Simulation summary

Calculations on Sn on the As site in sperrylite (PtAs2) with DFT-HSE06 yield a transition level above valence band (0/-1) of 0.00 eV and a transition level below conduction band (0/-1) of 0.61 eV. Calculations on F on the O site in In7GeIrO8 in F-43m, No. 216 (site 16e at 0.6 0.6 0.6) with r2SCAN with HSE06 band edges yield a transition level above valence band (+1/0) of 1.38 eV and a transition level below conduction band (+1/0) of 0.01 eV. With DD-RSH-CAM, we obtain for Sb on the Ge site in chalcopyrite MgGeP2 a transition level above valence band (+1/0) of 1.91 eV, a transition level below conduction band (+1/0) of 0.32 eV, a transition level above valence band (0/-1) of 2.04 eV and a transition level below conduction band (0/-1) of 0.19 eV. Calculations on a Ba antisite on the Ag site in BaAgP3O9 in P2_12_12_1, No. 19 with DFT-HSE06 yield a transition level above valence band (+1/-1) of 3.84 eV and a transition level below conduction band (+1/-1) of 1.29 eV. With DFT-HSE06, we obtain for Br on the Se site in Tl3BSe3 in P2_1/m, No. 11 (site 4f at 0.25 0.58 0.17) a transition level above valence band (+1/0) of 1.23 eV and a transition level below conduction band (+1/0) of 0.00 eV. With DFT-HSE06, we obtain for Cr on the Zn site in BiZn2VO6 in P-1, No. 2 (site 2i at 0.28 0.39 0.67) a transition level above valence band (+3/+2) of 0.71 eV, a transition level below conduction band (+3/+2) of 3.34 eV, a transition level above valence band (+2/+1) of 1.94 eV, a transition level below conduction band (+2/+1) of 2.11 eV, a transition level above valence band (+1/0) of 2.93 eV and a transition level below conduction band (+1/0) of 1.12 eV. Calculations on Pb on the Bi site in La4Bi2O9 in P1, No. 1 (site 1a at 0.62 0.08 0.32) with DD-RSH-CAM (remark: further charges may be stable) yield a transition level above valence band (0/-1) of 1.57 eV and a transition level below conduction band (0/-1) of 3.01 eV. With DFT-r2SCAN, we obtain for La on Zr's site next to W on Hf's site in HfZrO4 in Pc (an ordered alloy) (remark: some electrons of La_Zr–W_Hf(-5) may be the host's own; La_Zr–W_Hf(-5) may not be converged; La_Zr–W_Hf(-7) may not be converged; some electrons of La_Zr–W_Hf(-7) may be the host's own; the host may rearrange around La_Zr–W_Hf(-7)) a transition level above valence band (-5/-7) of 4.77 eV. Calculations on the Si self-interstitial in K2NiF4-type Ca2SiO4 in I4/mmm, No. 139 with DFT-HSE06 yield a transition level above valence band (+4/0) of 3.58 eV, a transition level below conduction band (+4/0) of 2.55 eV, a transition level above valence band (0/-1) of 3.87 eV, a transition level below conduction band (0/-1) of 2.26 eV, a transition level above valence band (-1/-2) of 4.70 eV and a transition level below conduction band (-1/-2) of 1.43 eV. Calculations on the O vacancy in columbite MgNb2O6 (site 8d at 0.08 0.12 0.59) with DFT-HSE06 (remark: further charges may be stable) yield a transition level above valence band (+2/+1) of 3.66 eV, a transition level below conduction band (+2/+1) of 1.65 eV, a transition level above valence band (+1/0) of 4.08 eV, a transition level below conduction band (+1/0) of 1.23 eV, a transition level above valence band (0/-1) of 4.13 eV and a transition level below conduction band (0/-1) of 1.18 eV. With DFT-r2SCAN, we obtain for a pair made of Ca on the Al site and C on the Al site in sapphire (Al2O3) a transition level above valence band (+1/0) of 0.37 eV, a transition level above valence band (0/-1) of 4.32 eV, a transition level above valence band (-1/-2) of 4.55 eV and a transition level above valence band (-2/-3) of 5.46 eV. Calculations on N on the O site in hexagonal La2O3 in P-3m1, No. 164 with PBE0 yield a transition level above valence band (0/-1) of 2.71 eV. With r2SCAN with HSE06 band edges, we obtain for N on the S site in defect-spinel Al2S3 (site 16h at 0 0.01 0.75) (remark: further charges may be stable) a transition level above valence band (0/-1) of 0.74 eV and a transition level below conduction band (0/-1) of 1.85 eV. Calculations on Nd on Ca's site in KCaF3 in Pnma with DD-RSH-CAM (remark: 4f levels left out) yield a transition level above valence band (+1/0) of 11.39 eV, a transition level below conduction band (+1/0) of 1.93 eV, a transition level above valence band (0/-1) of 11.98 eV and a transition level below conduction band (0/-1) of 1.34 eV. With DFT-HSE06, we obtain for O vacancy in α-PbO2-type GeO2 in Pbcn (remark: further charges may be stable) a transition level above valence band (+2/0) of 2.86 eV and a transition level below conduction band (+2/0) of 1.11 eV. Calculations on a Mo interstitial in B-Ta2O5 in C2/c, No. 15 with DFT-HSE06 yield a transition level above valence band (+6/+5) of 1.78 eV, a transition level below conduction band (+6/+5) of 2.92 eV, a transition level above valence band (+3/+2) of 3.40 eV, a transition level below conduction band (+3/+2) of 1.30 eV, a transition level above valence band (+2/+1) of 3.41 eV and a transition level below conduction band (+2/+1) of 1.29 eV.